| crystal | symmetry | functional | result |
|---|---|---|---|
| CaBiVO₅ | P-1, no. 2 | r2SCAN | field gradient Vzz (Ca) -1.29 ×10²¹ V/m²; field gradient's asymmetry (Ca) 0.94; quadrupole coupling size (Ca) 1.27 MHz; highest NQR line (Ca) 0.246 MHz; field gradient Vzz (Bi) -71.7 ×10²¹ V/m²; field gradient's asymmetry (Bi) 0.38 |
| Mg12IrIn6 | R-3 | r2SCAN | width of hyperbolic range 0.00 eV; mean interband ε2 from 800 to 2500 nm 84 |
| RbTl₂Ni₂F₇ | I4/mmm, no. 139 | r²SCAN+U | mean Bader basin volume (Rb) 20.9 Å³; mean Bader basin volume (Tl) 27.6 Å³; mean Bader basin volume (Ni) 8.6 Å³; mean Bader basin volume (F) 12.8 Å³ |
| tetragonal Ni₃P | - | r2SCAN | interband ε2 (3 eV) 11; interband ε2 (5 eV) 7.3 |